Simulation summary

At the HSEsol level, the (1 1 0) face of Ta₂Pd₃ (space group #139) (6.0 Å thick film) shows a density of states within about 0.2 eV of the Fermi level of 0.595 states/eV per atom.
At the r2SCAN+rVV10 level, ZrIrP (space group #157) shows a density of states within about 0.4 eV of the Fermi level of 0.519 states/eV per atom.
At the HSE06 level, a neutral missing cobalt atom in ScCo₄Al₈ (space group #139) (calculated in a cell of 26 atoms) shows a density of states within about 0.4 eV of the Fermi level of 0.349 states/eV per atom.
According to OFR2, HfTiNiSi3 (space group Pm) has a density of states within about 0.4 eV of the Fermi level of 0.667 states/eV per atom.
At the MS0 level, a lead-for-niobium substitution in ordered Ta₀.₅Nb₀.₅W (space group #216) (sublattice concentration 1/8) (remark: doubtful: it includes the strain energy of another functional's geometry) shows a substitution energy of 2.67 eV.
At the GGA-PBEsol level, Ag substituting for Ru (next to 6 Co and 6 Ru) in RuCo (space group R-3m) (6.25% Ag) shows a density of states within about 0.4 eV of the Fermi level of 1.361 states/eV per atom, a spin polarisation near the Fermi level of -13.40 %, a net spin moment of the cell of 18.2 μB and a largest spin moment on one atom of 1.666 μB.
According to HSE06, the (11-20) face of Sr₂NiCuP₂ (space group #187) (9.9 Å thick film) has a density of states within about 0.2 eV of the Fermi level of 0.291 states/eV per atom.
According to HSE12, the (010) surface of TiCo6Al5 (space group Cmmm) (6.0 Å film) has a work function of 4.62 eV.
At the HSE06 level, the (1 0 0) face of LaAg₂Si₂ (space group #139) (6.4 Å thick film) shows a work function of 3.81 eV.
According to PET-MAD-S 1.6 (machine-learned potential), the (0 1 0) face of ordered In₀.₂₅Al₀.₇₅P₀.₅As₀.₅ (space group #8) (4.0 Å thick film) has a surface energy of 0.67 J/m2.
At the r2SCAN+D3(BJ)+SOC level, a scandium-for-titanium substitution in ordered Hf₀.₇₅Ti₀.₂₅Al₂ (space group #160) (sublattice concentration 1/4) (remark: doubtful: it includes the strain energy of another functional's geometry) shows a substitution energy of -0.39 eV.
According to r²SCAN, the (0 0 1) face of potassium permanganate (KMnO₄) (space group #62) (11.1 Å thick film) has an ionization energy of 7.87 eV.
According to GGA-PBEsol, a neutral Ge vacancy (site 2 of 4) in CaGe2 (space group P-3m1) (36-atom cell, Ge-rich) has a formation energy of 2.16 eV.
According to r2SCAN+D3(BJ)-ATM, neutral calcium on the strontium site in Sr₂CaMoN₄ (space group #31) (32 atoms per supercell, pure elements as reference) has a formation energy of -0.34 eV.
According to r²SCAN, the (11-20) surface of La2Rh (space group R-3m) (4.2 Å film) has a surface energy of 0.96 J/m2.
According to vdW-DF, Co₇Pd₂Ni (space group #156) (remark: doubtful: it includes the strain energy of another functional's geometry) has a formation energy of 0.13 eV/atom.
According to r²SCAN, the (0 1 0) face of PbSnSTe (space group #8) (4.3 Å thick film) has an ionization energy of 4.90 eV.
According to r2SCAN+rVV10, a neutral Sc vacancy in ScInGaN3 (space group Cc) (36-atom cell) has a net spin moment of the cell of 3 μB and a largest spin moment on one atom of 0.671 μB.
According to r²SCAN, a bismuth-for-zirconium substitution in FeZrF₆ (space group #225) (sublattice concentration 1/4) has a mean distance from the doped site to its 6 nearest neighbours of 2.258 Å.
According to LDA, Ru₂AgCu₃ (space group #38) has a volume of 12.8 Å³/atom.
At the OFR2 level, a selenium-for-sulfur substitution (3-fold site) in Bi₅S₈ (space group #216) (sublattice concentration 1/16) (remark: doubtful: the cell's symmetry or starting geometry may have kept it from a lower structure) shows a density of states within about 0.4 eV of the Fermi level of 0.344 states/eV per atom.
At the r²SCAN level, a neutral missing nitrogen atom (2-fold site) in RbLaSiC₄N₈ (space group #82) (calculated in a cell of 30 atoms) shows a calculated widest gap near the Fermi level of 2.972 eV and a calculated gap between filled and empty levels of 0.775 eV.
At the BEEF-vdW level, the (0 1 0) face of Rb₂In₂As₂O (space group #12) (10.7 Å thick film) (remark: doubtful: it includes the strain energy of another functional's geometry) shows a surface energy of 0.51 J/m2.
According to WC, a gallium-for-germanium substitution in Cs₂GeF₂Cl₄ (space group #139) (sublattice concentration 1/4) (remark: doubtful: it includes the strain energy of another functional's geometry) has a substitution energy of 1.14 eV.
At the GGA-PBEsol level, the (10-10) face of Pt₂Ag (space group #164) (11.9 Å thick film) shows a work function of 5.27 eV.
According to optPBE-vdW, Hf₅Si₃ (space group #193) has a density of states within about 0.4 eV of the Fermi level of 0.516 states/eV per atom.
According to r²SCAN, Mn15VB16 (space group P1) has a lattice constant a of 5.913 Å, a lattice constant b of 5.933 Å and a lattice constant c of 7.971 Å.
At the MACE-MPA-0 (machine-learned potential) level, the (100) surface of Ba2Sc2Sb2P (space group I4/mmm) (7.4 Å film) shows a surface energy of 0.64 J/m2.
According to r²SCAN, the (0 1 0) face of ordered Mg₀.₅Zn₀.₅S (space group #62) (3.7 Å thick film) (remark: doubtful: the cells may differ in a second way, such as a distortion that only some of them made, so their differences needn't come from the stated change) has an ionization energy of 6.69 eV.
At the r²SCAN level, AgTeCl₂F₄ (space group #139) (remark: doubtful) shows a mean distance from F to its nearest neighbour of 1.990 Å.
At the WC level, a neutral missing sulfur atom in braggite (PdPt₃S₄) (calculated in a cell of 32 atoms) shows a calculated gap between filled and empty levels of 0.056 eV.
According to GGA-PBEsol, neutral niobium on the antimony site in ordered Ge₀.₅Si₀.₅NbSb (space group #115) (calculated in a cell of 24 atoms) has a density of states within about 0.4 eV of the Fermi level of 0.335 states/eV per atom.